Simulation summary

reactant complex of the gas-phase abstraction Pt(MeCp)(CH3)3 + O → Pt(cyclo[C(CH2)CHCHCHCH])(CH3)3 + OH, triplet; PW6B95-D3(BJ)//ωB97X-D3(BJ) (remark: not checked against measurements); enthalpy minus the summed enthalpies of the isolated reactants, all at 298 K: -49.1 kJ/mol
intermediate in the gas-phase ligand-exchange reaction MoH(O)2Cl + AlH3 → MoH2(O)2 + AlH2Cl, singlet, whose only reacting bonds are the old Mo-Cl and the new Mo-H; PBE0-D3(BJ)//ωB97X-D3(BJ) (remark: not checked against measurements); enthalpy minus the summed enthalpies of the isolated reactants, all at 298 K: -169.4 kJ/mol
pre-reaction complex of the gas-phase ligand exchange WOF4 + SiCl(CH3)3 → WOClF3 + SiF(CH3)3, singlet; ωB97M-V//ωB97X-D3(BJ) (remark: not checked against measurements); enthalpy minus the summed enthalpies of the isolated reactants, all at 298 K: -45.0 kJ/mol
reactant complex of the gas-phase protolysis W((CH3)3CN)2(N(CH3)2)2 + HCOOH → W((CH3)3CN)2(N(CH3)2)(HCOO) + HN(CH3)2, singlet; ωB97M-V//ωB97X-D3(BJ) (remark: not checked against measurements); enthalpy minus the summed enthalpies of the isolated reactants, all at 298 K: -39.6 kJ/mol
the reactant complex of the gas-phase protolysis ReCl5 + CH3OH → Re(CH3O)Cl4 + HCl, triplet; PW6B95-D3(BJ)//ωB97X-D3(BJ) (ωB97X-V for some structures) (remark: not checked against measurements; strong spin-orbit coupling is left out); enthalpy minus the summed enthalpies of the isolated reactants, all at 298 K: -66.5 kJ/mol
product-side complex on the gas-phase ligand-exchange pathway from InCl3 + BBr3 to InBrCl2 + BBr2Cl, singlet; PBE0-D3(BJ)//ωB97X-D3(BJ) (remark: not checked against measurements); enthalpy minus the summed enthalpies of the isolated reactants, all at 298 K: -61.3 kJ/mol
pre-reaction complex of the gas-phase ligand exchange TaF5 + Ga(CH3)3 → Ta(CH3)F4 + Ga(CH3)2F, singlet; PBE0-D3(BJ)//ωB97X-D3(BJ) (remark: not checked against measurements); enthalpy minus the summed enthalpies of the isolated reactants, all at 298 K: -26.3 kJ/mol
product complex of the gas-phase reaction Hf(N(CH3)2)3Cp + HOSiH2OSiH2OH → Hf(OSiH2OSiH2OH)(N(CH3)2)2Cp + HN(CH3)2, singlet; path: direct proton transfer from the second OH; second reactant: a molecular model of a pair of neighbouring silanols; surface modeled: silica; PBE0-D3(BJ)//ωB97X-D3(BJ) (remark: not checked against measurements); enthalpy minus the summed enthalpies of the isolated reactants, all at 298 K: -173.7 kJ/mol
product complex of the gas-phase protolysis Ta((CH3)3CN)(N(CH3)2)3 + (CH3)3CNH2 → Ta((CH3)3CNH)((CH3)3CN)(N(CH3)2)2 + HN(CH3)2, singlet; ωB97M-V//ωB97X-D3(BJ) (remark: not checked against measurements); enthalpy minus the summed enthalpies of the isolated reactants, all at 298 K: -41.7 kJ/mol
product complex of the gas-phase protolysis NbCp(CO)4 + HCOOH → Nb(HCOO)(CO)4 + CpH, singlet; PBE0-D3(BJ)//ωB97X-D3(BJ) (remark: not checked against measurements); enthalpy minus the summed enthalpies of the isolated reactants, all at 298 K: 100.0 kJ/mol
post-reaction complex of the gas-phase silylation Sc(N(CH3)2)3 + Si2H6 → Sc(N(CH3)2)2(SiH3) + SiH3N(CH3)2, singlet; ωB97M-V//ωB97X-D3(BJ) (remark: not checked against measurements); enthalpy minus the summed enthalpies of the isolated reactants, all at 298 K: -84.6 kJ/mol
the product complex of the gas-phase ligand exchange MoF5 + Al(N(CH3)2)3 → Mo(N(CH3)2)F4 + Al(N(CH3)2)2F, doublet; ωB97M-V//ωB97X-D3(BJ) (remark: not checked against measurements); enthalpy minus the summed enthalpies of the isolated reactants, all at 298 K: -329.5 kJ/mol
reactant-side complex (gas-phase protolysis, MoO(NH2)2Cl2 + NH3 → MoO(NH2)3Cl + HCl), singlet; r²SCAN-D4//ωB97X-D3(BJ) (remark: not checked against measurements); enthalpy minus the summed enthalpies of the isolated reactants, all at 298 K: -62.1 kJ/mol
product complex of the gas-phase ligand exchange Cu(iPr-amd) + BCl3 → CuCl + BCl2N(C(CH3)(NCH(CH3)2))(CH(CH3)2), singlet; iPr-amd: N,N'-diisopropylacetamidinate; PW6B95-D3(BJ)//ωB97X-D3(BJ) (remark: not checked against measurements); enthalpy minus the summed enthalpies of the isolated reactants, all at 298 K: -289.9 kJ/mol
product-side complex on the gas-phase ligand-exchange pathway from HfF4 + SiCl(CH3)3 to HfClF3 + SiF(CH3)3, singlet; PW6B95-D3(BJ)//ωB97X-D3(BJ) (remark: not checked against measurements); enthalpy minus the summed enthalpies of the isolated reactants, all at 298 K: -80.3 kJ/mol
the reactant complex of the gas-phase ligand exchange TaH3Cp2 + Zn(C2H5)2 → TaH2(C2H5)Cp2 + ZnH(C2H5), singlet; PBE0-D3(BJ)//ωB97X-D3(BJ) (remark: not checked against measurements); enthalpy minus the summed enthalpies of the isolated reactants, all at 298 K: -50.6 kJ/mol